DFT results

HfZrPtSe3STe2 (Cm, #8)
functional: r2SCAN+D3(BJ)
remark: doubtful: the cell and its end members may not have kept one structure
Hf2PtSe3STe2–Zr2PtSe3STe2 mixing energy (Cm endmembers as reference): -2.057 meV atom⁻¹